{"compound": "Ba2P", "space_group": "P-3m1", "method": "r2SCAN+rVV10", "calculated VBM–CBM gap [eV]": 0.00}